Crystal	Symmetry	System	Functional	Remark	Result
B3 N2 P1	#63	-	r2SCAN+rVV10	doubtful: the cell and its end members may not have kept one structure	energy relative to the composition-weighted average of BN and BP in their P63/mmc forms 280.5 meV atom⁻¹
Cd2Si2SbAs3	C2	-	HSE06	-	density ρ 5.130 g cm⁻³; mean NN distance 2.460 Å; a 12.62 Å; b-axis length 5.990 Å; lattice parameter c 6.058 Å; lattice parameter β (conventional cell) 117.5 deg
K2AlF6	-	(10-10) film, about 10 Å thick (on the ordered crystal's own axes), with Na for the outermost K	HSE12	-	DOS near EF (about ±0.2 eV) 0.311 states/eV per atom
Ag4 Ti1(100) slab	#87	16.1 Å film	rev-vdW-DF2	-	E_vac − EF 4.64 eV
Co2 Nb1 Te3	#11	neutral Co vacancy (9-fold site), 24-atom cell, from the pure elements	rVV10	-	defect formation energy 0.35 eV
Ba4ZrTa2RuO12	R-3m	-	HISS	-	theoretical band gap 3.22 eV
Co2 Fe3 Ni2 Ru1	#42	-	PET-OMat-S (machine-learned potential)	-	bulk modulus B 109 GPa
As1 Bi2 O10 P1 Pb2	#1	-	HSE06	-	effective mass of electrons 0.66 m0
ordered In0.2Al0.8N	#82	-	PBEsol+D3	doubtful	hole effective mass (harmonic mean over directions) 0.622 m0
Al7 Au2 Sr3	#166	-	HSE06	-	DOS near EF (about ±0.4 eV) 0.339 states/eV per atom
Cd1 Pb4 S5(110) slab	#79	6.5 Å film	r2SCAN+rVV10+SOC	doubtful: it includes the strain energy of another functional's geometry	γ_surf 0.33 J/m2
Al5 As1 Ga1 P5	#6	Sb atom occupying a P lattice site (site 3 of 5), 1 in 10	evGW0@r2SCAN	-	theoretical largest spacing between adjacent energy levels near the Fermi level 1.855 eV; theoretical gap between the highest occupied and lowest unoccupied levels 1.855 eV
ordered Al0.125In0.875	#187	-	r2SCAN	-	formation energy 0.09 eV/atom
Ag6 Ca1 Sr2(10-10) slab	#191	14.1 Å film	PET-OMAD-S (machine-learned potential)	-	γ_surf 0.78 J/m2
MgAgAs-type ErPdSb	-	Ir atom occupying a Pd lattice site, 1 in 8	r2SCAN	-	spin polarisation in the vicinity of the Fermi level -85.30 %; net μ_spin per cell 23.95 Bohr magnetons; maximum atom-resolved spin moment 2.964 Bohr magnetons
InAl5As6	R3	neutral As vacancy (site 1 of 4), 24-atom cell, from the pure elements	HSE06	doubtful: it includes the strain energy of another functional's geometry	defect formation energy 4.91 eV